Simulation summary

formula & space group & case & method & density of states within about 0.2 eV of the Fermi energy [states/eV per atom] \\
\hline
ordered W₀.₅Mo₀.₅Te₂ & Pmn2₁, no. 31 & nanosheet, 2 layers & PBE & 0.235 \\